Calculated properties

Compound, Space group, Theory, Remark, ΔEf [eV atom⁻¹]
Ag3ZnCd6Sr, "Amm2, no. 38", PET-OMat-S (machine-learned potential), -, -0.14
WV2TiN2, "Imm2, no. 44", r²SCAN+SOC, doubtful: it includes the strain energy of another functional's geometry, -0.88
Na2PSe3, "Cmce, no. 64", DFT-PBEsol, -, -0.69
orthorhombic CaGe2O5, -, DFT-PBEsol, -, -2.18
GaBa4Ge7, "P-6m2, no. 187", vdW-DF-C09, doubtful: it includes the strain energy of another functional's geometry, -0.61
Cr2MnTeO8, "Cmmm, no. 65", r²SCAN+rVV10, not the ground state, -1.94
ZrRuIrAl, F-43m, SG4, -, -0.85
AlNbC, "P4/nmm, no. 129", DFT-PBEsol, -, -0.28
AlGaSe3, "Cmc2_1, no. 36", rev-vdW-DF2, -, -0.71
Pt4CoV5, "P4/mmm, no. 123", r²SCAN+rVV10, -, -0.49
In3Ir2, "P-3m1, no. 164", r²SCAN+SOC, -, -0.21
RuTa2, "I4/mmm, no. 139", DFT-r2SCAN, -, -0.33
BiSnAs3S7, "Cm, no. 8", DFT-PBEsol, -, -0.20
MgGeSbAs, "I2_12_12_1, no. 24", DFT-HSE06, -, -0.22
GaPtSi, "P4/nmm, no. 129", DFT-PBEsol, -, -0.58
In2CeLa2, "Immm, no. 71", PET-OMat-S (machine-learned potential), doubtful: it relaxed to a cell whose proportions differ from the given one's by over 8%, -0.34